| Formula | Space group | System | Theory | Remark | ΔE_f [eV] |
|---|---|---|---|---|---|
| rhombohedral ordered Ge₀.₅Sn₀.₅S₀.₅Se₀.₅ | R3m | neutral vacancy on the selenium sublattice, 28-atom cell, chemical potentials of the pure elements | GGA-PBEsol | - | 2.15 |
| B1 zirconium nitride | - | neutral vacancy on the zirconium sublattice, 32-atom cell, Zr-rich growth conditions | PET-OMat-S (machine-learned potential) | - | 3.02 |
| Sc3InAl2N6 | P4mm | neutral Al-on-In antisite, 48-atom cell, from the pure elements | r²SCAN | - | -3.05 |
| IrO2 | P42/mnm | neutral O vacancy, 24-atom cell, Ir-rich | LDA | doubtful: it includes the strain energy of another functional's geometry | 2.65 |